Simulation summary

[DFT-r2SCAN] rhombohedral LaAlO3 (space group R-3c), Pd migration by the interstitial mechanism, path: the lowest for long-range travel, charge +2 (remark: rough, as the host's stress is far from linear; a rival form or path lies close; depends on the cell's size; it may have changed its form; not checked against measurements): migration barrier at +2% biaxial strain in the (001) plane = 3.001 eV